Calculated properties

r²SCAN with HSE06 band edges gives O vacancy in MgAl2O4 spinel in Fd-3m (remark: further charges may be stable) a double donor level (+2/+1) above E_v of 3.41 eV, a double donor level (+2/+1) below E_c of 3.76 eV, a donor level (+1/0) above E_v of 4.17 eV and a donor level (+1/0) below E_c of 3.00 eV.
HSE predicts that the (11-20) surface of Gd3CuSiS7 in P63 (ending in Gd over GdS, from the bulk band edges) has an E_vac − E_CBM of 2.32 eV.
HSE gives silicon replacing gallium (SiGa) in GaCdPS in R3m a donor level (+1/0) above E_v of 2.11 eV and a donor level (+1/0) below E_c of 0.02 eV.
r²SCAN+U gives Mo5O14 in P-1 an average volume per atom of 15.0 Å³ per atom.
r²SCAN with HSE06 band edges gives lanthanum replacing calcium (LaCa) in Aurivillius-phase calcium bismuth tantalate in Cmc21 (remark: further charges may be stable) a no. of unpaired electrons for defect charge +1 of 0.00 and a no. of unpaired electrons for defect charge 0 of 1.
r²SCAN predicts that the (111) surface of Cr4GaNiSe8 in F-43m (top layer a half layer of Cr, then Ni, from the bulk band edges) has an IP of 5.25 eV.
HSE gives tin replacing arsenic (SnAs) in MgAs2 in I4122 a transition level (+3/+1) above E_v of 0.26 eV, a transition level (+3/+1) below E_c of 1.22 eV, a donor level (+1/0) above E_v of 0.52 eV, a donor level (+1/0) below E_c of 0.97 eV, an acceptor level (0/-1) above E_v of 0.75 eV and an acceptor level (0/-1) below E_c of 0.74 eV.
r²SCAN with HSE06 band edges predicts that the magnesium vacancy (VMg) in chalcopyrite magnesium silicon arsenide in I-42d (at the allowed chemical potentials that minimize its formation energy) has a defect formation energy at the valence band maximum (q = -1) of 2.68 eV and a defect formation energy at the valence band maximum (q = -2) of 3.49 eV.
r²SCAN with HSE06 band edges predicts that neodymium replacing strontium (NdSr) in Sr3B2S6 in C2/c (Wyck. 8f, x/a = 0.16, y/b = 0.49, z/c = 0.59) (remark: further charges may be stable; 4f levels left out) has a donor level (+1/0) above E_v of 2.47 eV and a donor level (+1/0) below E_c of 0.83 eV.
r²SCAN with HSE06 band edges predicts that Cr on Ti's site in Lu2Ti4O11 in C2/c (site 8f at 0.11 0.02 0.82) (remark: further charges may be stable) has a zero-phonon line for electron capture in charge state +1 of 2.64 eV, a relaxation energy E_rel (electron capture, initial charge +1) of 0.98 eV, a mean phonon energy E_ph for capture of an electron by the +1 charge state of 79 meV, a S (Huang–Rhys, lower bound) for e⁻ capture at q = +1 of 12.4, a classical electron capture barrier ΔE_b (initial charge +1) of 0.70 eV and a PL peak position for radiative electron capture by the +1 charge state of 1.66 eV.
r²SCAN with HSE06 band edges predicts that Zn on Si's site in Ag2ZnSiS4 in Pmn21 (in the growth that favours it most) has a defect formation energy E^f for a mid-gap Fermi level of 0.92 eV.
r²SCAN gives a self-localized hole in LiAsSe2 in Cc (remark: no self-trapped carrier was found) a stabilisation energy of the self-trapped state of 0.00 eV.